We ran r2SCANh on Sr15BeIn16O40 (space group P1) and found that its enthalpy of formation is -2.33 eV per atom.
We ran HSEsol on SrCa7Sn4Se16 (space group C2/m) and found that its enthalpy of formation is -1.42 eV per atom.
When monoclinic Li₂IrO₃ (lithium iridate) (space group C2/c) (NM calculation) is calculated with r2SCAN meta-GGA, the enthalpy of formation is -1.55 eV per atom.
When orthorhombic Ba₄AuSi₃ (space group Pmm2) is calculated with r2SCAN meta-GGA, the enthalpy of formation is -0.53 eV per atom.
We ran r2SCAN meta-GGA on tetragonal SrTa₂Ir₂ (space group I4/mmm) and found that its enthalpy of formation is -0.54 eV per atom.
When monoclinic Ge₂Se₃ (space group P2₁/c) is calculated with r2SCAN+rVV10, the enthalpy of formation is -0.24 eV per atom.
We ran r2SCAN+rVV10 on tetragonal Zn₂Ga (space group I4/mmm) and found that its enthalpy of formation is 0.06 eV per atom.
We ran r2SCAN meta-GGA on Ce7Ga (space group Fm-3m) and found that its enthalpy of formation is -0.12 eV per atom.
When orthorhombic IrCdIn (space group Pmmm) is calculated with r2SCAN meta-GGA, the enthalpy of formation is -0.20 eV per atom.
We ran r2SCAN meta-GGA on cubic Nb₆NiRh (space group Pm3̄) and found that its enthalpy of formation is -0.19 eV per atom.
We ran DFT (PBEsol) on BaNb7O9 (space group P4/mmm) and found that its enthalpy of formation is -2.39 eV per atom.
We ran r2SCAN meta-GGA on tetragonal Eu₂OsH₅ (space group I4mm) and found that its enthalpy of formation is -0.57 eV per atom.
When triclinic Cs₈Cu₁₆V₇MoSe₃₂ (space group P1) is calculated with r2SCAN+rVV10, the enthalpy of formation is -0.82 eV per atom.
We ran r2SCAN+rVV10 on rhombohedral Sc₄S (space group R3̄m) and found that its enthalpy of formation is -0.80 eV per atom.
When Y4ZrSi3 (space group P-31m) is calculated with r2SCAN meta-GGA, the enthalpy of formation is -0.77 eV per atom.
We ran HSE06 hybrid DFT on orthorhombic LiFeSnO₄ (space group Imma) and found that its enthalpy of formation is -1.79 eV per atom.
When SrPo (space group Fm-3m) is calculated with r2SCAN+rVV10, the enthalpy of formation is -1.76 eV per atom.
We ran r2SCAN meta-GGA on trigonal Zr₉O₂N₄ (space group P3̄c1) and found that its enthalpy of formation is -1.84 eV per atom.
We ran r2SCAN meta-GGA on hexagonal Y₁₀RhAl₃ (space group P6₃/mmc) and found that its enthalpy of formation is -0.37 eV per atom.
When NpHBr2 (space group P63/mmc) is calculated with r2SCAN+rVV10, the enthalpy of formation is -1.50 eV per atom.
We ran r2SCAN meta-GGA on tetragonal Fe₅CoGa₂ (space group P4̄m2) and found that its enthalpy of formation is -0.10 eV per atom.
In the lab, CaMoO4 (I41/a) shows a formation enthalpy of -1541.4 kJ/mol (single crystal, 298 K). When tetragonal CaMoO₄ (calcium molybdate) (space group I4₁/amd) is calculated with r2SCAN meta-GGA, the enthalpy of formation is -2.71 eV per atom.
When Zr8CN2 (space group C2/m) is calculated with r2SCAN meta-GGA, the enthalpy of formation is -0.88 eV per atom.
When YInO3 (space group Pnma) is calculated with r2SCAN+rVV10, the enthalpy of formation is -2.88 eV per atom.